DFT results

An ordered monolayer of the sulfonic acid C4H10O3S (R-SO3H → RSO3* + ½ H2, R = butyl) on bare Cu(111) (5.21 molecules per nm², 2 per cell) was studied in optB88-vdW on rev-vdW-DF2 geometries (remark: not checked against measurements; noisy by about 0.05 eV), where its work function of the bare surface equals 5.08 eV.